At the r²SCAN level, GdCu5 [F-43m] shows a net magnetic moment μ of 0.00 μ_B/atom.

At the r²SCAN level, LaAg5 [P6/mmm] shows a plasma frequency of 4.75 eV, a r.m.s. Fermi speed of 6.23 ×10⁵ m/s, a resistivity–mean free path product (ρλ) of 14.5 ×10⁻¹⁶ Ω m², a lowest Drude plasma frequency of 3.66 eV, a largest principal value of ωp of 6.41 eV and a ρ0λ along the best axis of 8.55 ×10⁻¹⁶ Ω m².

At the r²SCAN level, NpLiF6 [Fm-3m] shows a net magnetic moment μ of 0.25 μ_B/atom.

At the r2SCAN+U level, Fe2Li6O7 [P-1] shows a net magnetic moment μ of 0.00 μ_B/atom.

According to r²SCAN, Al4NiBa [Cmcm] has a mean net atomic charge of Ba from Bader analysis of 0.96 e, a mean net atomic charge of Ni from Bader analysis of -3.02 e and a mean net atomic charge of Al from Bader analysis of 0.51 e.

According to r²SCAN, AuMgSc [P-62m] has an E_f of -0.65 eV/atom.

At the r²SCAN level, K3CuMg2F9 [C2/m] shows a hole effective mass along b of 4.5 m0.

At the r2SCAN+rVV10 level, PaCe3Na3S8 [R-3m] shows an occupation n_5d per Ce atom of 1.7, an occupation n_4f per Ce atom of 1.2, a Ce 4f-band center vs. VBM (occupied states) of -0.65 eV, an occupation n_6d per Pa atom of 2.4, an occupation n_5f per Pa atom of 1.8 and a Pa 5f-band center vs. VBM (occupied states) of -1.40 eV.

At the r²SCAN level, CuSbS [Pmn21] shows an unscreened Drude plasma energy of 4.14 eV, a minimum principal-axis bare plasma energy ħω_p,min of 3.13 eV, a lowest-energy plasmon of 18.41 eV, an absorptance averaged over the solar spectrum in the opaque limit of 45 %, a T_vis of a 10 nm film of 29 % and a spectral width of the indefinite-permittivity range of 0.00 eV.

At the r²SCAN level, SnCu3Se2S2 [C2] shows an E_f of -0.39 eV/atom.

At the r2SCAN+rVV10 level, C10H6Cu3N16O4 [P21/c] shows an effective electron mass in the a direction of 27 m0.

At the HSE level, Tl5BiS4 [C2/m] shows a calculated minimum direct band gap of 1.05 eV, a calculated band-gap energy (incl. SOC) of 0.68 eV and a calculated minimum direct band gap with spin-orbit coupling of 0.75 eV.

At the r2SCAN+rVV10 level, C11H5N3O4 [P-1] shows a VB1–VB2 splitting of 0.03 eV.

According to r²SCAN, Ir2CrTi3 [Cmmm] has a C44 of 96.8 GPa, a C55 of 99.4 GPa and a C66 of 138 GPa.

At the r²SCAN level, AlHfRu2 [P4/mmm] shows a Hf quadrupolar coupling constant CQ (absolute value) of 66.8 MHz, a Hf NQR frequency ν_NQR (highest line) of 14.3 MHz, an electric field gradient Vzz at Al of -0.85 ×10²¹ V/m², an Al quadrupolar asymmetry parameter ηQ of 0.00, an Al quadrupolar coupling constant CQ (absolute value) of 3.00 MHz and an Al NQR frequency ν_NQR (highest line) of 0.901 MHz.

At the r²SCAN level, MgZr4Rh5 [P4/mmm] shows an electric field gradient Vzz at Mg of -0.10 ×10²¹ V/m², a Mg quadrupolar asymmetry parameter ηQ of 0.00, a Mg quadrupolar coupling constant CQ (absolute value) of 0.463 MHz and a Mg NQR frequency ν_NQR (highest line) of 0.139 MHz.

According to r2SCAN+rVV10, C11H13Cl2N3O8 [P21] has a mean C Bader volume of 10.1 Å^3, a mean H Bader volume of 4.9 Å^3, a mean O Bader volume of 16.8 Å^3, a mean N Bader volume of 13.2 Å^3 and a mean Cl Bader volume of 5.5 Å^3.

According to r2SCAN+rVV10, Dy4Te3S4 [C2/m] has a Pugh's ductility index (B/G) of 2.06, a longitudinal elastic wave velocity (vl) of 3.88 km s⁻¹, a transverse acoustic velocity of 2.11 km s⁻¹, an average sound velocity of 2.35 km s⁻¹, a θ_Debye of 232 K and a minimal lattice thermal conductivity (k_min) of 0.50 W/m·K.

At the HSE level, glaserite-type V2TmK3O8 (remark: 4f levels left out) shows a calculated minimum direct band gap of 5.09 eV.

At the r2SCAN+rVV10 level, Au3Cs8Br4Cl [R-3m] shows a mean net atomic charge of Cs from Bader analysis of 0.82 e, a mean net atomic charge of Au from Bader analysis of -0.78 e, a mean net atomic charge of Br from Bader analysis of -0.83 e and a mean net atomic charge of Cl from Bader analysis of -0.86 e.

At the r²SCAN level, Ni8Fe2As [C2/m] shows a saturation magnetization of 1.03 T and a degree of spin polarisation at the Fermi energy of -49 %.

At the r²SCAN level, YSc3Ir2 [Pmc21] shows a V/N of 20.9 Å³ per atom.

At the r2SCAN+U level, Fr2MnF4 [I4/mmm] shows a CBM effective mass of 0.38 m0.

According to r²SCAN, Ba2InSbO6 [Fm-3m] has a mean net atomic charge of Ba from Bader analysis of 1.59 e, a mean net atomic charge of In from Bader analysis of 2.03 e, a mean net atomic charge of Sb from Bader analysis of 3.06 e and a mean net atomic charge of O from Bader analysis of -1.38 e.

At the r²SCAN level, GaCu2BaSe4 [I-42m] shows a Ga–Se nearest-neighbor distance of 2.41 Å, a Cu–Se nearest-neighbor distance of 2.52 Å and a Ba–Se nearest-neighbor distance of 3.21 Å.

At the r²SCAN level, MoVCsO6 [P3] shows a r²SCAN energy gap without spin-orbit interaction of 3.18 eV.

According to r2SCAN+rVV10, BiLa3Te3 [R-3] has an energy above the convex hull of 106 meV atom⁻¹, an E_coh of 4.86 eV/atom, a density of 6.54 g/cm^3 and a DFT+SOC formation energy of -1.609 eV/atom.

According to r2SCAN+rVV10, VBeCsTe3 [P21/m] has a DOS effective mass md* of the conduction band of 2.4 m0, an effective conduction band density of states (300 K) of 9.5e+19 per cm³, an energy offset of the next same-spin conduction band of 0.00 eV, a spin splitting between the conduction band edges of 0.98 eV, an effective mass (holes) of 0.44 m0 and a DOS effective mass m*_DOS (holes) of 0.58 m0.

At the r2SCAN+rVV10 level, NiTa2S4 [P-3m1] shows a compression modulus of 75 GPa.

At the r²SCAN level, Sr4LaO(BO3)3 [Cm] shows an electric field gradient Vzz at La of -15.1 ×10²¹ V/m², a La quadrupolar asymmetry parameter ηQ of 0.16, a La quadrupolar coupling constant CQ (absolute value) of 75.4 MHz and a La NQR frequency ν_NQR (highest line) of 16.1 MHz.

According to r2SCAN+rVV10, C12H8N4NiO2 [P21/c] has a pressure coefficient of the band gap dE_g/dP of -60.8 meV/GPa, a calculated volume deformation potential of the band gap aV of 1.00 eV, a calculated V(∂Eg^dir/∂V) of 1.00 eV, a logarithmic derivative of the magnetic moment with respect to volume of 0.10 and a bulk modulus B of 16.4 GPa.

According to r²SCAN, Ga2Mg3Sr [C2/m] has a plasma frequency of 3.75 eV, a r.m.s. Fermi speed of 6.19 ×10⁵ m/s, a resistivity–mean free path product (ρλ) of 22.8 ×10⁻¹⁶ Ω m², a lowest Drude plasma frequency of 2.70 eV, a largest principal value of ωp of 4.43 eV and a ρ0λ along the best axis of 16.7 ×10⁻¹⁶ Ω m².